Calculated properties

The reaction SiH4(g) + Cl* → H* + SiH3Cl(g) (exchange with a surface group; the two bonds swap partners) at a surface Si atom on Si(111) surface with Cl termination (1.15 nm² slab cell) was studied in r²SCAN+rVV10, where its H–Si distance for the bond formed in the reaction, in the product equals 1.49 Å. The reaction PH2* → PH* + H* (decomposition of an adsorbed fragment; the group's H moves to a surface Si atom that is two bonds from its site, and its P atom bonds to a surface Si atom that is two bonds from its site) at the two atoms of one dimer (Si-PH2 and Ge-H) on Si(001) 2×1 surface without co-adsorbates (2.36 nm² slab cell) was studied in r²SCAN+rVV10 (remark: a bare dimer is flat rather than buckled in some state), where its H–Si distance for the bond formed in the reaction, in the product equals 1.49 Å and its P–Si distance for the bond formed in the reaction, in the product equals 2.40 Å.